compound & symmetry & system & functional & remark & formation energy [eV] \\
\hline
SnSiO4 & C2221 & neutral Si vacancy, 24-atom cell, from the pure elements & r²SCAN+D3(BJ)-ATM & - & 14.25 \\
Al3InN4 & P3m1 & neutral indium-site vacancy, supercell size: 32 atoms, reference: pure elements & PBEsol & - & 5.57 \\
TiTaTe4 & P-3m1 & neutral Te vacancy (next to 3 Ta), 24-atom cell, from the pure elements & vdW-DF-C09 & doubtful: it includes the strain energy of another functional's geometry & 2.72 \\
B20 ruthenium monosilicide & - & neutral hydrogen at an interstitial site, Si-rich limit, 32-atom supercell & r2SCAN & doubtful: it includes the strain energy of another functional's geometry & 0.99 \\
C6Li & P6/mmm & neutral oxygen at an interstitial site, Li-rich limit, 42-atom supercell & SevenNet-0 (machine-learned potential) & - & 0.30 \\
wolframite indium orthotantalate & P2/c & neutral indium-site vacancy, supercell size: 24 atoms, reference: pure elements & PBEsol & - & 9.45 \\
MoSe4W & P-3m1 & neutral antisite selenium on the molybdenum sublattice, supercell size: 36 atoms, reference: pure elements & PET-OMat-S+D3(BJ) (machine-learned potential) & - & 4.50 \\
AlHf & P4/mmm & neutral aluminum-site vacancy, Al-rich limit, 32-atom supercell & PBE & - & 2.49 \\
HfN2Nb & P3m1 & neutral niobium-site vacancy, supercell size: 36 atoms, reference: pure elements & SevenNet-0 (machine-learned potential) & - & 1.55 \\
tantalum disulphide (TaS2) & - & neutral tantalum-site vacancy in a sheet, S-rich limit, 36-atom supercell & PET-OMat-S (machine-learned potential) & - & 2.18 \\
GeO4Sn & Pmn21 & neutral tin-site vacancy, supercell size: 24 atoms, reference: pure elements & AM05 & doubtful: it includes the strain energy of another functional's geometry & 11.46 \\
AgAl6 & C2/m & neutral Al-on-Ag antisite, 28-atom cell, Al-rich & AM05 & doubtful: it includes the strain energy of another functional's geometry & -0.09 \\
Al6NbTa & P4/mmm & neutral antisite niobium on the tantalum sublattice, supercell size: 32 atoms, reference: pure elements & SevenNet-l3i5 (machine-learned potential) & - & -0.32 \\
In4Te5S & Cm & neutral Te vacancy (site 3 of 3), 30-atom cell, from the pure elements & PBE & doubtful: it includes the strain energy of another functional's geometry & 0.71 \\
CaO3Ta & Pm-3m & neutral calcium-site vacancy, supercell size: 40 atoms, reference: pure elements & PBEsol & doubtful & 0.06 \\
ferroelectric lithium metatantalate & R3c & neutral antisite lithium on the tantalum sublattice, supercell size: 40 atoms, reference: pure elements & SevenNet-0 (machine-learned potential) & - & 12.21 \\
Ge & R-3m & neutral H interstitial, under +2% of biaxial strain in the (111) plane, 32-atom cell, from the pure elements & LDA & doubtful: it includes the strain energy of another functional's geometry & 0.71 \\
Al2AsSb & P3m1 & neutral As interstitial, 48-atom cell, from the pure elements & r2SCAN & doubtful: it includes the strain energy of another functional's geometry & 2.96 \\
W2Si3Ge & Amm2 & neutral Si-on-W antisite (next to 2 Ge and 8 Si), 36-atom cell, from the pure elements & LAK & doubtful: it includes the strain energy of another functional's geometry & 5.43 \\
AlCuSSe & Cm & neutral antisite sulfur on the selenium sublattice, biaxially strained by -2.25% in the (11-20) plane (ordered-cell indices), supercell of 36 atoms, chemical potentials of the pure elements & PBE & - & -0.27 \\
manganese thiochromite (MnCr2S4) & Fd-3m & neutral antisite chromium on the manganese sublattice, supercell size: 28 atoms, reference: pure elements & PET-OMat-S (machine-learned potential) & - & 0.54 \\
BeNi & P4/mmm & neutral antisite beryllium on the nickel sublattice, biaxially strained by -0.8% in the (001) plane, supercell of 32 atoms, beryllium-rich & MACE-MPA-0 (machine-learned potential) & - & 0.00 \\
BGaP2 & P3m1 & neutral antisite boron on the phosphorus sublattice (next to 3 B and 1 Ga), supercell size: 36 atoms, reference: pure elements & LDA & doubtful: it includes the strain energy of another functional's geometry & 2.29 \\
GePt2SiTi2 & P-4m2 & neutral antisite platinum on the germanium sublattice, -0.75% biaxial (001) strain, 48-atom supercell, elemental reference states & PBE & doubtful: it includes the strain energy of another functional's geometry & 2.39 \\